According to r2SCAN+SOC, Sn substituting for Mg in MgLa2CBi [P4/mmm] (1 in 6) has a density of states N(E) averaged over approximately E_F ± 0.4 eV of 0.406 states/eV per atom.
At the hybrid DFT (HSE06) level, a sheet of ZrTeS4 shows an ionization energy of 6.45 eV.
According to r2SCAN+D3(BJ)-ATM+SOC, orthorhombic Ca3BaGe2 [Pmc21] (remark: doubtful: it includes the strain energy of another functional's geometry) has a formation energy of -0.72 eV/atom.
At the SevenNet-0 (machine-learned potential) level, orthorhombic Ga3InZn8La4 [Fmm2] shows a formation energy of -0.43 eV/atom.
According to DFT (r2SCAN), C substituting for N (site 2 of 3) in Ca2MoN3 [P-1] (1 in 18) has a net spin magnetization integrated over the cell of 1 μ_B and a largest on-site spin moment of 0.178 μ_B.
According to hybrid DFT (HSE06), a (100) slab of tetragonal Zn2MgTe3 [I-4m2] (6.5 Å film) has a computed smallest direct gap of 2.702 eV.
According to DFT-PBEsol, a (100) slab of tetragonal AlZn2Cu5 [I4/mmm] (7.4 Å film) has a surface energy γ of 1.67 J/m^2.
At the vdW-DF2 level, a (100) slab of tetragonal Li2KF3 [I4/mmm] (3.8 Å film) (remark: doubtful: it includes the strain energy of another functional's geometry) shows a surface energy γ of 0.47 J/m^2.